DFT results

Within PET-OMat-S (machine-learned potential), tetragonal Ti₃NbNi₂ in P4/mmm is found to have a volume of 14.9 Å³/atom.